DFT results

Crystal & Functional & Remark & Result \\
\hline
a single Ru adatom on W(110) with Pt in a quarter of its top layer & RPBE & not checked against measurements; the added element's arrangement is assumed & adatom migration barrier for hopping in the most favorable direction 1.254 eV; adatom–surface atom exchange barrier, E$_{ex}$ 0.850 eV \\
lone Co ad-atom on Ta(110) & PBEsol & the same calculation in r2SCAN+rVV10 missed its lab check on barriers; functionals disagree on its spin & adatom migration barrier for hopping in the most favorable direction 0.569 eV \\
single Mg adatom on Si(111), with one CH3 on each top Si atom & r²SCAN+rVV10 & this method missed its lab check on barriers & adatom migration barrier for hopping in the most favorable direction 0.003 eV \\
single Cu_ad on Cu-substituted Mo(110) (top-layer Cu atomic fraction 0.25) & r²SCAN+rVV10 & not checked against measurements; the added element's arrangement is assumed & adatom migration barrier for hopping in the most favorable direction 0.436 eV \\
isolated Cu adatom on Cu(110) biaxially compressed by 3% & r²SCAN+rVV10 & not checked against measurements & adatom migration barrier for hopping in the most favorable direction 0.248 eV; adatom migration barrier for hopping in the second most favourable direction 1.207 eV \\
single Al atom adsorbed on a two-monolayer pseudomorphic Al film on Ru(0001) & PBEsol & not checked against measurements; the adatom is metastable, as it's lower once it enters or rearranges the surface; the added element's arrangement is assumed & adatom migration barrier for hopping in the most favorable direction 0.077 eV \\